{"formula": "Bi4Sb3Te (0001) surface", "sg": "P-3m1, #164", "xc": "r2SCAN+rVV10", "surface energy [J m-2]": 0.2}